Formula; Space group; System; Theory; Remark; Result; lab value
zinc blende indium(III) phosphide; -; -; HSE06; -; computed energy gap 1.4 eV; band gap = 1.35 eV (cubic (-43m))
Zn2CdBe2S5; R3m; under biaxial strain of +3% in the (11-20) plane, other dimensions fixed; MACE-MPA-0 (machine-learned potential); without LO-TO splitting; highest optical phonon frequency at Γ 540 cm⁻¹; -